With PET-OMat-S (machine-learned potential), we obtain for Hf<sub>3</sub>O<sub>8</sub>V (P-4m2) a minimum optical phonon frequency ω<sub>min</sub> at the Γ point (imaginary modes negative) of -82.37 cm⁻¹.